First-principles data

With RPBE on rescaled r2SCAN geometries, we obtain for a free-standing (111) slab, 0.67 nm thick, of iridium (Ir) [Fm-3m] (3 monolayers) a DOS at EF of 1.36 states/(eV atom). Calculations on niobium disilicide (NbSi2) [P6_222] with PBEsol on rescaled r2SCAN geometries (remark: not checked against measurements) yield an area-normalised bulk conductance in the ballistic limit ([2-1-10] direction, 300 K) of 0.360 ×10¹⁵ S/m². With r2SCAN+rVV10, we obtain for a 5-atom Bi cluster on Ru(0001) (lowest form found, unreacted with the surface) (remark: this method missed its lab check; a larger cell may hold a lower, longer shape) a detachment energy of one atom to an isolated adatom of -0.09 eV. Calculations on an O vacancy in an O-enriched stack of monoclinic HfO2(010) between Mo(110) electrodes, 5.6 extra O per nm² (site in the monoclinic-phase HfO2 film with 3 Hf bonds, 7.3 Å from the electrode's outermost plane at interface 2, 9.4×10¹³ cm⁻²) with r2SCAN (remark: one site in one model; not checked against measurements) yield a formation energy at the metal gate Fermi level, chemical potential from O2 molecules of 6.82 eV, a gettering energy of this site's O into interior interstitial sites of the electrode (negative = favorable) of 5.97 eV and a relocation energy of oxygen from this site to the nearest interface (negative if favorable) of 2.84 eV. Calculations on copper (Cu) [Fm-3m] ((111)[11-2] shear at a constant hydrostatic pressure of 8 GPa, other stress components relaxed, stress and strain relative to the hydrostatic state) with PBEsol (remark: not checked against measurements) yield an ideal shear strength (first maximum of the true stress) of 2.80 GPa and a γ_eng at τ_peak of 12.2 %. Calculations on a wurtzite-structured Al0.67Sc0.33N(0001) thin film with titanium (0001) top and bottom electrodes shorted together (8 cation planes thick, ordered alloy with zigzag chains of the rarer cation, hcp Ti strained to fit the film, single domain, at the interface that the polarization points toward) with r2SCAN+rVV10 (remark: not checked against measurements; an electrode reconstructed; an interface reacted) yield a number of contacts per unit area between film N and electrode Ti atoms of 54.3 per nm², a closest N(film)···Ti(electrode) contact of 2.00 Å, an average N(film)–Ti(electrode) bond length of 2.09 Å, a number of contacts per unit area between film Al and electrode Ti atoms of 21.7 per nm², a closest Al(film)···Ti(electrode) contact of 2.59 Å and an average Al(film)–Ti(electrode) bond length of 2.92 Å. Calculations on the loss of one F atom from adsorbed PF2 to the Mo(110) surface, leaving PF* and F* with harmonic transition-state theory on rev-vdW-DF2 (remark: this method missed its lab check on barriers) yield a log10 of the rate constant of the forward reaction in s⁻¹ at 200 °C of 12.3, a log10 of the rate constant of the forward reaction in s⁻¹ at 300 °C of 12.4, a log10 of the rate constant of the forward reaction in s⁻¹ at 400 °C of 12.4 and a log10 of the reverse rate constant in s⁻¹ at 300 °C, per site at unit coverages of 1.1. Calculations on the reaction C2H3O2* + H2O → AcOH + OH* at a full inhibitor layer of acetic acid (bound by AcOH + OH* → C2H3O2* + H2O; 4.5 per nm²) on monoclinic ZrO2(-111), hydroxylated (4.5 bridging OH per nm²) (at a gas pressure of 10 Pa, in a 1.33 nm² simulation cell) with transition-state theory on rev-vdW-DF2//r2SCAN+rVV10 (remark: r2SCAN+rVV10 missed its lab check on layers' densities and losses) yield a −kB d ln k_des/d(1/T) of the gaseous product at 250 °C of 0.77 eV and a log10 of the desorption rate constant of the gaseous product in s⁻¹ at 250 °C of 11.2. With scalar-relativistic Hartree-Fock, we obtain for a free pair of neutral lithium and iron atoms (lowest state identified, atoms colliding head-on, vs. initial relative kinetic energy) (remark: not checked against measurements) a turning-point distance for a collision energy of 3 eV of 1.680 Å, a turning-point distance for a collision energy of 10 eV of 1.163 Å, a turning-point distance for a collision energy of 30 eV of 0.875 Å, a turning-point distance for a collision energy of 100 eV of 0.620 Å, a turning-point distance for a collision energy of 300 eV of 0.4185 Å and a turning-point distance for a collision energy of 1000 eV of 0.2597 Å. With ωB97X-D3(BJ), we obtain for the product complex of the gas-phase ligand exchange TaF5 + Al(C2H5)3 → Ta(C2H5)F4 + Al(C2H5)2F (singlet) a r(Ta–F) of the scissile bond of 2.11 Å, a Mayer bond index of the Ta-F bond that the reaction cleaves of 0.46, a r(Al–C) of the scissile bond of 4.44 Å, a Mayer bond index of the Al-C bond that the reaction cleaves of 0.00, a Ta-C internuclear distance for the bond formed in going from reactants to products of 2.13 Å and a Mayer bond order for the tantalum–carbon bond established in the course of the reaction of 1.10. Calculations on (2×1)-reconstructed Si(100) carrying one H on every dimer atom and 5.1 adsorbed HCl/nm² (in-plane supercell area: 1.18 nm2) with HSE06//r2SCAN+rVV10 (remark: a rebuilt layer, which a real surface needn't reach; r2SCAN+rVV10 missed its lab check on level shifts) yield a change in the vacuum level from the unmodified surface, with potentials aligned deep in the slab of 0.61 eV. With optB88-vdW//r2SCAN+rVV10, we obtain for MoOF4 adsorbed on a full inhibitor layer of acetylacetone (enol) (bound by Hacac → C5H7O2* + ½ H2; 2.7 per nm²) on bare (110) face of tungsten (1.48 nm² periodic slab model) (remark: not checked against measurements; the adsorbed precursor is ionized, so this holds only at about one per cell) an energy of molecular adsorption, with negative values meaning bound of -1.14 eV. With HSE06 ΔSCF on r2SCAN+rVV10 geometries, we obtain for a C atom (bonded to H, O and 2 C) of intact adsorbed AlMe2(OiPr) on a-InGaZnO4 (6.9 OH/nm²) (adsorbate coverage of 0.86 per nm²) (remark: not checked against measurements; one small patch, and a learned potential made the glass; the surface is metastable, as it has a lower form; a bond of the surface opens) a shift in carbon 1s binding energy from that of carbon bonded to H, O and 2 C in an isolated AlMe2(OiPr) molecule of -0.44 eV. With rev-vdW-DF2, we obtain for Na adsorbed on free-standing single-layer 2H-MoSe2 (remark: depends on the cell's size; not checked against measurements) a binding energy of the free neutral atom to the sheet (positive if bound) of 1.00 eV. Calculations on a B atom (bonded to 3 F, and to O of the surface) of intact adsorbed BF3 on O-terminated TiN(111) (1 ML of O on the sites of the next N layer, with H on one third of the O atoms) (adsorbate coverage of 1.08 per nm²) with PBEsol ΔSCF on r2SCAN+rVV10 geometries (remark: its lab check passed, but had no case like this; an idealized termination) yield a B 1s BE (vs. EF, one-point calibration to experiment) of 194.02 eV. With LDA, we obtain for wz-AlN:Ga,Lu with 12.5% Ga and 12.5% Lu as percentages of all cation sites (fully relaxed, single Al36Ga6Lu6N48 SQS) a longitudinal bulk acoustic wave velocity along the c axis, open circuit of 8.25 km/s.